RbGdNiO3 (space group Cmcm) was studied in r2SCAN+U shifted to the HSE06 gap, where its energy at which direct absorption first reaches 1 per micrometre equals 3.55 eV, its calculated absorption onset relative to the band gap equals 0.07 eV, its energy at which direct absorption first reaches 10 per micrometre equals 5.32 eV, its α_dir(589 nm) equals 0.00 per μm and its limiting efficiency of a 0.5-micrometre-thick solar cell based on the direct absorption spectrum equals 1.0 %.
AuRh2Sn2 (space group P4/mbm) was studied in r²SCAN, where its free-carrier plasma energy without interband screening equals 4.37 eV, its ħω of the lowest plasmon equals 12.15 eV, its solar absorptance of an opaque sample equals 49 %, its visible light transmittance of a 10 nm film equals 26 %, its spectral extent of optical hyperbolicity equals 0.00 eV and its interband ε2 averaged over 800–2500 nm equals 21.
AuGe2Te2 (space group C2/c) was studied in HSE, where its calculated band gap equals 0.0 eV.
Cs2HfBr4F2 (space group I4/mmm) was studied in r2SCAN+rVV10, where its atomic volume equals 32 Å³/atom.
Within r²SCAN, Au3Ba7Pt (space group Cm) is found to have a Ba–Pt nearest-neighbor distance of 2.97 Å and a Ba–Au nearest-neighbor distance of 3.23 Å.
YHfPd4Al2 (space group P-6m2) was studied in r²SCAN, where its calculated band gap including spin-orbit coupling equals 0.00 eV.
Ga4Pt2Sr3 (space group C2/m) was studied in r²SCAN, where its electronic DOS at the Fermi energy equals 0.60 per eV per atom.
Within r2SCAN shifted to the HSE06 gap, O16Sr2Zr7 (space group R-3) is found to have an energy at which direct absorption first reaches 1 per micrometre of 5.96 eV, a calculated absorption onset relative to the band gap of 0.29 eV, an energy at which direct absorption first reaches 10 per micrometre of 6.12 eV, an α_dir(589 nm) of 0.00 per μm and a limiting efficiency of a 0.5-micrometre-thick solar cell based on the direct absorption spectrum of 0.0 %.
ordered Hf0.5Ti0.5O2 (space group I-4m2) was studied in r²SCAN, where its me* equals 0.94 m_0.
Within r²SCAN, C4CuTi6 (space group Cmcm) is found to have a Ti–C nearest-neighbor distance of 2.08 Å and a Ti–Cu nearest-neighbor distance of 2.48 Å.
Within r²SCAN, Ge4HfNi6 (space group P-6m2) is found to have a free-carrier plasma energy without interband screening of 2.86 eV, a lowest unscreened intraband plasma energy over electric-field directions of 2.72 eV, a ħω of the lowest plasmon of 18.67 eV, a solar absorptance of an opaque sample of 46 %, a visible light transmittance of a 10 nm film of 25 % and a spectral extent of optical hyperbolicity of 0.00 eV.
Within r²SCAN, B8CsF2KO12 (space group P321) is found to have a mean atoms-in-molecules (AIM) charge on Cs of 0.93 e, a mean atoms-in-molecules (AIM) charge on K of 0.91 e, a mean atoms-in-molecules (AIM) charge on B of 2.44 e, a mean atoms-in-molecules (AIM) charge on O of -1.64 e and a mean atoms-in-molecules (AIM) charge on F of -0.87 e.
In5Zn2Zr4 (space group P2/m) was studied in r²SCAN, where its interband ε2 averaged over 800–2500 nm equals 33.
KSn2(PO4)3 (space group R-3c) was studied in r²SCAN, where its conduction-band density-of-states effective mass equals 0.44 m_0, its 300 K effective density of conduction-band states NC equals 7.2e+18 per cm³, its energy separation to the next conduction band equals 0.81 eV, its hole effective mass mp* equals 2.6 m_0, its hole density-of-states effective mass equals 2.7 m_0 and its effective density of states in the valence band at 300 K equals 1.1e+20 per cm³.
BiLi2SbSe4 (space group P2/m) was studied in r²SCAN, where its hole effective mass perpendicular to the bc plane equals 0.55 m_0, its hole effective mass along the c axis equals 1.1 m_0 and its effective hole mass parallel to b equals 1.2 m_0.
BaGa2Te4 (space group I422) was studied in r2SCAN+rVV10 shifted to the HSE06 gap, where its refractive index for 589 nm light polarised normal to the c axis equals 3.07 and its index of refraction for c-polarized light (589 nm) equals 3.44.